Calculated properties

[HISS] Si dangling bond (backed by three N) with added Cl near the interface of SiO2 on Si3N4, 2.0 Å into the amorphous Si3N4 from interface 1 (remark: one site in one model; shallow levels aren't counted; a lower structure may be missing): stable charge across the gap of amorphous Si3N4 = 0.00 e